Calculated properties

We ran r2SCAN on Th3Mn (space group Cmcm, No. 63) and found that its largest atom-resolved magnetic moment is 3.65 μ_B, its magnetisation μ0M is 0.00 T, its absolute value of the spin polarization at EF is 0.00 % and its E(lowest non-FM order) − E(FM) is -9 meV per magnetic atom.
When CoNiBeGe (space group F-43m, No. 216) is calculated with r2SCAN, the largest atom-resolved magnetic moment is 1.08 μ_B, the magnetisation μ0M is 0.37 T, the absolute value of the spin polarization at EF is 34 % and the E(lowest non-FM order) − E(FM) is 54 meV per magnetic atom.